Within PBE, antifluorite dicalcium germanide is found to have a shear modulus (Hill average) of 23.68 GPa, a Young's modulus (Hill average) of 57.93 GPa, an elastic constant C11 of 79.22 GPa, an elastic constant C12 of 12.73 GPa and an elastic constant C44 of 18.81 GPa.

Within r2SCAN, famatinite Cu3SbS4 (I-42m) (+2.25% shear strain between [110] and [001]) is found to have a density of states within about 0.2 eV of the Fermi level of 0.144 states/eV per atom, an energy relative to the unstrained cell of 1.285 meV/atom and a shear stress of 0.939 GPa.

Within PET-OMat-S (machine-learned potential), TiIrCoAl (P4mm, #99) is found to have a shear modulus (Hill average) of 76.58 GPa, a Young's modulus (Hill average) of 201.9 GPa, an elastic constant C11 of 264.8 GPa, an elastic constant C12 of 129.8 GPa, an elastic constant C13 of 161.0 GPa and an elastic constant C33 of 232.1 GPa.

D022 tantalum trialuminide (I4/mmm, #139) was studied in PBE+rVV10L, where its calculated band gap equals 0.0 eV. As measured, it has a band gap of 0 eV (metallic, no gap).